MoVP<sub>2</sub>(10-10) surface (P-3m1, trigonal), 10.9 Å thick layer; PBEsol; density of states within about 0.2 eV of the Fermi level 0.646 states/eV per atom
Al<sub>6</sub>Ag(11-20) surface (R-3m, rhombohedral), 7.2 Å thick layer; TASK; density of states within about 0.2 eV of the Fermi level 0.286 states/eV per atom
MgNi2In4 (R-3m); r2SCAN; density of states within about 0.2 eV of the Fermi level 0.452 states/eV per atom
ordered Hf<sub>0.5</sub>Ti<sub>0.5</sub>Ag(1 1 0) surface (P4mm, tetragonal), 7.1 Å thick layer; rev-vdW-DF2; density of states within about 0.2 eV of the Fermi level 1.087 states/eV per atom